Calculated properties

ZrTe₂(0001) (P-3m1)/SiO₂(001) (I-42d); r2SCAN+rVV10; minimum interfacial distance: 2.04 Å; potential step due to the interface dipole: -1.10 eV